With HISS, we obtain for a Si dangling bond (backed by two N and one O) with an added SH near the Si$_4$O$_5$N$_2$/Si(001) interface (a-Si$_4$O$_5$N$_2$ side of interface 1, d = 4.1 Å) (remark: one site in one model; the site was built around H, so may be tight; a lower structure may be missing; not checked against measurements) an E$_B$ vs. free SH radical, positive if bound, constant charge 0 of 1.18 eV, a binding energy (bound if positive) w.r.t. the free SH radical, p-type limit with E$_F$ at the VBM of Si of 1.13 eV, a SH binding energy vs. the free radical, positive when bound, E$_F$ at Si mid-gap of 1.18 eV and a binding energy (positive if bound) relative to a free SH radical, Fermi level at the CBM of Si of 1.18 eV.
With r²SCAN, we obtain for a Si dangling bond (backed by three Si) with added SH near the interface of nitrided SiO2 on Si(001) (distance from interface 1 into the Si: 1.4 Å) (remark: one site in one model; the site was built around H, so may be tight; a lower structure may be missing; its depth differs with its charge; not checked against measurements) an E$_B$ vs. free SH radical, positive if bound, constant charge 0 of 2.99 eV, a binding energy (bound if positive) w.r.t. the free SH radical, p-type limit with E$_F$ at the VBM of Si of 2.99 eV, a SH binding energy vs. the free radical, positive when bound, E$_F$ at Si mid-gap of 2.99 eV and a binding energy (positive if bound) relative to a free SH radical, Fermi level at the CBM of Si of 2.80 eV.
With HISS, we obtain for a Si dangling bond (backed by three C) with added SH near the interface of nitrided SiO2 on the polar faces of 4H-SiC (nitrided SiO$_2$/4H-SiC interface 1 (Si face, (0001)), 0.7 Å into the 4H-SiC) (remark: one site in one model; the site was built around H, so may be tight; a lower structure may be missing; its depth differs with its charge; not checked against measurements) an E$_B$ vs. free SH radical, positive if bound, constant charge 0 of 3.23 eV, a binding energy (positive if bound) relative to a free SH radical (Fermi level at the VBM of 4H-SiC) of 1.42 eV, a binding energy (positive if bound) relative to a free SH radical (Fermi level at mid-gap of 4H-SiC) of 3.23 eV and a binding energy (positive if bound) relative to a free SH radical (Fermi level at the CBM of 4H-SiC) of 2.87 eV.
Calculations on a Ge dangling bond (backed by two Ge and one Si) with added SH near the interface of SiO2 on relaxed Si0.25Ge0.75(001) (d$_{int}$ = 0.5 Å (in Si$_{0.25}$Ge$_{0.75}$, from interface #2)) with HSE06 (remark: one site in one model; the site was built around H, so may be tight; a lower structure may be missing; the passivant also bonds to other atoms; its rebonding leaves an atom further out short of a bond; its depth differs with its charge; not checked against measurements) yield an E$_B$ vs. free SH radical, positive if bound, constant charge +1 of 1.70 eV.